First-principles data

At the DD-PBE0 on HSE06 geometries level, gold at a substitutional site complexed with iron in an interstitial position in elemental silicon (Si) (charge -1, spin 2, about Cs symmetry, nucleus: Si with 3 Si at 2.34 to 2.39 Å, 1 Au at 2.44 Å and 1 Fe at 2.63 Å, 2.63 Å from the atom with the most spin, mean of 2 alike) (remark: the ground state is unsure) shows a Voronoi spin population of the atom of 0.148 electrons.

According to r2SCAN on HSE06 geometries, a hafnium dopant on an aluminum site complexed with a zirconium dopant on an aluminum site in sapphire (aluminum(III) oxide) (charge +1, spin 1/2, about C3 symmetry, nucleus: O with 3 Al at 1.84 to 1.99 Å and 1 Zr at 2.02 Å, 2.02 Å from the atom with the most spin, mean of 3 alike) has a Voronoi spin population of the atom of 0.021 electrons.

At the DD-PBE0 on HSE06 geometries level, a tungsten dopant on a hafnium site complexed with a zirconium dopant on a hafnium site in monoclinic hafnium(IV) oxide (space group P2_1/c) (charge +1, spin 1/2, about C1 symmetry, nucleus: Hf with 7 O at 2.03 to 2.24 Å, 3.3 Å from the atom with the most spin) shows a Voronoi spin population of the atom of 0.001 electrons.

At the r2SCAN on HSE06 geometries level, Pd on Si's site in 4H-SiC (space group P63mc) (4H polytype, charge 0, spin 1, on the hexagonal site of Si, about Cs symmetry, nucleus: C with 3 Si at 1.84 to 1.85 Å and 1 Pd at 2.10 Å, 2.1 Å from the atom with the most spin) (remark: the ground state is unsure) shows a Voronoi spin population of the atom of 0.319 electrons.

At the DD-PBE0 on HSE06 geometries level, the sulfur–vacancy pair in germanium (Ge) (at the measured lattice, charge +1, spin 1/2, about Cs symmetry, nucleus: Ge with 3 Ge at 2.47 to 2.54 Å, 3.52 Å from the atom with the most spin, mean of 2 alike) (remark: probably depends on the cell's size; sensitive to the k-mesh) shows a Voronoi spin population of the atom of 0.046 electrons.

According to r2SCAN on HSE06 geometries, an iron dopant on an yttrium site in cubic yttrium sesquioxide (space group Ia-3) (charge -2, spin 3/2, on the Y site with 6 O at a mean 2.28 Å, about C1 symmetry, nucleus: Y with 6 O at 2.25 to 2.36 Å, 3.2 Å from the atom with the most spin, mean of 2 alike) has a Voronoi spin population of the atom of -0.056 electrons.

At the HSE06 level, Al on Zr's site next to interstitial H in monoclinic ZrO2 (space group P21/c) (charge -1, spin 1/2, about C1 symmetry, nucleus: Zr with 7 O at 2.08 to 2.25 Å, 3.31 Å from the atom with the most spin) (remark: this charge is never the stable one) shows a Voronoi spin population of the atom of 0.122 electrons, an atomic s spin population ρs (PAW sphere) of 0.009 electrons and a d-orbital spin population in the atom's PAW sphere of 0.085 electrons.

At the r2SCAN on HSE06 geometries level, Be on C's site next to Ge on C's site in C (space group Fd-3m) (charge -1, spin 1/2, about C3v symmetry, nucleus: C with 4 C at 1.52 to 1.56 Å, 2.67 Å from the atom with the most spin, mean of 3 alike) shows a Voronoi spin population of the atom of 0.014 electrons.

At the PBEsol on HSE06 geometries level, a ruthenium dopant on a tin site in rutile tin(IV) oxide (charge +1, spin 3/2, about D2h symmetry, nucleus: Sn with 6 O at 2.06 to 2.13 Å, 3.74 Å from the atom with the most spin, mean of 4 alike) shows a Voronoi spin population of the atom of 0.003 electrons.

At the r2SCAN on HSE06 geometries level, a gallium dopant on a silicon site complexed with a germanium dopant on a silicon site in low quartz (silicon(IV) oxide) (charge +1, spin 1, about C1 symmetry, nucleus: Si with 4 O at 1.58 to 1.70 Å, 3.57 Å from the atom with the most spin) shows a Voronoi spin population of the atom of -0.017 electrons.

According to r2SCAN on HSE06 geometries, Zr on Al's site in wurtzite AlN (space group P63mc) (charge -1, spin 1, about C3v symmetry, nucleus: Zr with 5 N at 2.14 to 2.66 Å, part of the defect and with the most spin) has a Voronoi spin population of the atom of 1.061 electrons.

According to HSE06, a gallium antisite on the arsenic site complexed with a nitrogen dopant on an arsenic site in gallium monoarsenide (GaAs) (charge +1, spin 1/2, about C1 symmetry, nucleus: Ga with 1 N at 2.03 Å, 1 Ga at 2.46 Å and 2 As at 2.54 to 2.58 Å, 2.46 Å from the atom with the most spin) has a Voronoi spin population of the atom of 0.041 electrons, an atomic s spin population ρs (PAW sphere) of 0.003 electrons, an integrated p spin density inside the atomic PAW sphere of 0.030 electrons and a d-orbital spin population in the atom's PAW sphere of 0.006 electrons.